Computed values

Within LAK on r2SCAN geometries, an O atom (bonded to 1 In and 2 Ga at 1.84 to 2.10 Å) (the lower in coupling of 2 such) in amorphous In-Ga-Zn oxide (In:Ga:Zn = 2:3:1) (defect-free, quenched sample 4) (remark: such values missed their lab check; a learned potential made the glass; the sign means little, as η is near 1) is found to have a quadrupole coupling C_Q of ¹⁷O of -4.83 MHz.

Within r2SCAN, diffusion of the pair of substitutional Ru and a vacancy on Cu sites in bulk θ-CuAl2 (remark: not checked against measurements; a path might leave an antisite behind) is found to have a migration barrier of 1.88 eV.